Simulation summary

TiMoSeTe3 (P-1); r2SCAN+rVV10; density of states within about 0.4 eV of the Fermi energy: 0.586 states/eV per atom
Y2I3 (C2/m), Zr substituting for Y (9-fold site), 1 in 12; HISS; theoretical largest spacing between adjacent energy levels near the Fermi level: 1.010 eV; theoretical HOMO-LUMO energy gap ΔE_HL: 1.010 eV; total magnetic moment per cell: 1 μ_B; maximum local spin moment: 0.967 μ_B
Cd₄HgSeTe₄ (I-4); PBEsol (remark: doubtful: the gap is so narrow that the bands may be inverted); conduction-band effective mass: 0.03 m₀
15R-SiC (R3m), Mn substituting for Si (site 2 of 5), 1 in 20; HISS; theoretical HOMO-LUMO energy gap ΔE_HL: 0.000 eV; total magnetic moment per cell: 3 μ_B; maximum local spin moment: 3.481 μ_B
Zr5TiZn6 (Cmmm); r2SCAN; density of states within about 0.4 eV of the Fermi energy: 0.484 states/eV per atom
CsAu₂P (Cmcm); r2SCAN-L; theoretical energy gap: 1.16 eV
Ti₈SiGeC₄S₂ (Imm2); SevenNet-l3i5 (machine-learned potential); G_VRH: 89.41 GPa; Young's modulus (Voigt–Reuss–Hill average): 224.9 GPa; ω_max(Γ) of the simulation cell: 661.5 1/cm; Ti₄SiC₂S–Ti₄GeC₂S mixing energy (P-6m2 endmembers as reference): -1.958 meV per atom; Poisson's ratio ν_H in the Hill approximation: 0.258; aggregate compressional wave velocity V_P: 7.523 km s⁻¹
Zr4NiZn3 (P4/mmm), Cd substituting for Zn (site 2 of 2), 1 in 12; r2SCAN; density of states within about 0.4 eV of the Fermi energy: 0.762 states/eV per atom